Calculated properties

* Sc4RuZn in P4/mmm: OFR2 calculated electronic band gap 0.0 eV